Simulation summary

orthorhombic Ni4LuSrO7 [Cmc21] by PBE+U → ΔH_f -1.90 eV atom⁻¹
monoclinic ZnCaO2 [C2/m] by PBEsol → ΔH_f -2.20 eV atom⁻¹